DFT results

NaBiNb2S4 (R-3m, rhombohedral) / r2SCAN+rVV10 / least plasma energy over polarisations 0.84 eV / share of sunlight that a flat surface absorbs 57 % / plasmonic quality −ε1/ε2 at 633 nm 0.00 / reflectance at 633 nm 43 %
TlTaS2 (P-6m2) / r2SCAN meta-GGA / least plasma energy over polarisations 3.06 eV / share of sunlight that a flat surface absorbs 56 % / plasmonic quality −ε1/ε2 at 633 nm 0.00 / reflectance at 633 nm 36 % / transmittance of daylight through a film 10 nm thick 57 %
HgTaS2 (P63/mmc, hexagonal) / r2SCAN+rVV10 / least plasma energy over polarisations 1.72 eV / share of sunlight that a flat surface absorbs 59 % / plasmonic quality −ε1/ε2 at 633 nm 0.00 / reflectance at 633 nm 26 % / transmittance of daylight through a film 10 nm thick 64 % / contrast of the reflectance between polarisations at 633 nm 15 points
Pb2MgReO6 (Fm-3m, cubic) / r2SCAN meta-GGA / least plasma energy over polarisations 2.34 eV / share of sunlight that a flat surface absorbs 76 % / transmittance of daylight through a film 200 nm thick 65 % / reflectance at 633 nm 19 % / plasmonic quality −ε1/ε2 at 633 nm 0.00 / contrast of the reflectance between polarisations at 633 nm 0 points
Na7CdBC57 (P1, triclinic), wavelength: 633, thickness: 10 / r2SCAN meta-GGA / least plasma energy over polarisations 0.69 eV / ratio of the second-greatest to the greatest of the three principal plasma energies 0.88
K2MgPd2 (P4/nmm, tetragonal), wavelength: 633, thickness: 10 / r2SCAN meta-GGA / least plasma energy over polarisations 2.22 eV / ratio of the second-greatest to the greatest of the three principal plasma energies 1 / reflectance at 633 nm 55 % / plasmonic quality −ε1/ε2 at 633 nm 0.81 / lightness L* 77 / redness a* -1
ZrSiP (Pnma), wavelength: 633, thickness: 10 / DFT (PBEsol) / least plasma energy over polarisations 3.35 eV / reflectance at 633 nm 50 % / plasmonic quality −ε1/ε2 at 633 nm 0.00 / lightness L* 76 / redness a* 1 / yellowness b* 1
SrAu4Zn (Cmmm), wavelength: 827, thickness: 10 / r2SCAN+rVV10 / least plasma energy over polarisations 5.06 eV / reflectance at 827 nm 82 % / plasmonic quality −ε1/ε2 at 827 nm 1.85 / lightness L* 88 / redness a* -1 / yellowness b* 15
ZrSCl (Pmmn, orthorhombic) / r2SCAN+rVV10 / least plasma energy over polarisations 0.86 eV / share of sunlight that a flat surface absorbs 57 % / plasmonic quality −ε1/ε2 at 633 nm 0.00 / reflectance at 633 nm 40 %
Ca2Mg17 (R-3m, rhombohedral), wavelength: 350, thickness: 10 / DFT (PBEsol) / least plasma energy over polarisations 4.24 eV / ratio of the second-greatest to the greatest of the three principal plasma energies 0.92 / reflectance at 350 nm 83 % / plasmonic quality −ε1/ε2 at 350 nm 3.36 / lightness L* 94 / redness a* 0.00
ScNi4P2 (P42/mnm, tetragonal), wavelength: 633, thickness: 10 / DFT (PBEsol) / least plasma energy over polarisations 2.63 eV / ratio of the second-greatest to the greatest of the three principal plasma energies 0.76 / reflectance at 633 nm 54 % / plasmonic quality −ε1/ε2 at 633 nm 0.31 / lightness L* 73 / redness a* 5
LiCa2CuSb4 (Pm, monoclinic) / r2SCAN+rVV10 / least plasma energy over polarisations 2.57 eV / share of sunlight that a flat surface absorbs 46 % / plasmonic quality −ε1/ε2 at 633 nm 0.50 / reflectance at 633 nm 54 % / transmittance of daylight through a film 10 nm thick 45 % / contrast of the reflectance between polarisations at 633 nm 42 points
SrMg2Cd2 (I4/mmm), wavelength: 282, thickness: 10 / r2SCAN+rVV10 / least plasma energy over polarisations 6.26 eV / reflectance at 282 nm 56 % / plasmonic quality −ε1/ε2 at 282 nm 1.09 / lightness L* 86 / redness a* -3 / yellowness b* 11
CaPd2Ge2 (I4/mmm, tetragonal), wavelength: 633, thickness: 10 / DFT (PBEsol) / least plasma energy over polarisations 5.22 eV / ratio of the second-greatest to the greatest of the three principal plasma energies 0.91 / reflectance at 633 nm 62 % / plasmonic quality −ε1/ε2 at 633 nm 0.71 / lightness L* 76 / redness a* 8
HfZr2N3 (I4/mmm, tetragonal), wavelength: 633, thickness: 10 / r2SCAN meta-GGA / least plasma energy over polarisations 5.20 eV / width of the clear window above the lowest plasmon 0.25 eV / reflectance at 633 nm 90 % / plasmonic quality −ε1/ε2 at 633 nm 3.71 / lightness L* 95 / redness a* -1
K3Ba5Cu10Te16 (P4mm), wavelength: 555, thickness: 200 / r2SCAN meta-GGA / least plasma energy over polarisations 0.03 eV / ratio of the second-greatest to the greatest of the three principal plasma energies 1 / width of the clear window above the lowest plasmon 0.00 eV / reflectance at 555 nm 23 % / plasmonic quality −ε1/ε2 at 555 nm 0.00 / lightness L* 55
ScTiN2 (R-3m, rhombohedral), wavelength: 555, thickness: 200 / DFT (PBEsol) / least plasma energy over polarisations 5.83 eV / ratio of the second-greatest to the greatest of the three principal plasma energies 1 / reflectance at 555 nm 21 % / plasmonic quality −ε1/ε2 at 555 nm 0.00 / lightness L* 54 / redness a* 7
Li2Lu5H2Te6 (P-3m1), wavelength: 633, thickness: 10 / r2SCAN meta-GGA / least plasma energy over polarisations 2.53 eV / ratio of the second-greatest to the greatest of the three principal plasma energies 1 / reflectance at 633 nm 16 % / plasmonic quality −ε1/ε2 at 633 nm 0.00 / lightness L* 50 / redness a* 1
LiBi2 (P4/mmm, tetragonal) / r2SCAN meta-GGA / least plasma energy over polarisations 9.34 eV / share of sunlight that a flat surface absorbs 4 % / plasmonic quality −ε1/ε2 at 250 nm 0.00 / reflectance at 250 nm 6 % / transmittance of daylight through a film 10 nm thick 37 % / contrast of the reflectance between polarisations at 250 nm 3 points
BaBi2Sb (P4/mmm, tetragonal), wavelength: 633, thickness: 10 / DFT (PBEsol) / least plasma energy over polarisations 6.20 eV / reflectance at 633 nm 75 % / plasmonic quality −ε1/ε2 at 633 nm 1.16 / lightness L* 87 / redness a* 2 / yellowness b* 6
Li3Ti2O5 (C2/m, monoclinic), wavelength: 633, thickness: 200 / DFT (PBEsol) / least plasma energy over polarisations 1.02 eV / width of the clear window above the lowest plasmon 1.10 eV / reflectance at 633 nm 14 % / plasmonic quality −ε1/ε2 at 633 nm 0.00 / lightness L* 41 / redness a* 8
YSeS (P4/nmm, tetragonal), wavelength: 633, thickness: 10 / DFT (PBE) / least plasma energy over polarisations 0.97 eV / width of the clear window above the lowest plasmon 0.00 eV / reflectance at 633 nm 58 % / plasmonic quality −ε1/ε2 at 633 nm 0.00 / lightness L* 65 / redness a* 20
KBr2 (I4/mmm, tetragonal) / r2SCAN+rVV10 / least plasma energy over polarisations 0.09 eV / share of sunlight that a flat surface absorbs 64 % / plasmonic quality −ε1/ε2 at 633 nm 7.15 / reflectance at 633 nm 36 % / share of daylight that a film 10 nm thick passes 98 %
TaWB2 (Amm2, orthorhombic), wavelength: 633, thickness: 10 / r2SCAN meta-GGA / least plasma energy over polarisations 5.72 eV / reflectance at 633 nm 58 % / plasmonic quality −ε1/ε2 at 633 nm 0.27 / lightness L* 78 / redness a* 1 / yellowness b* 6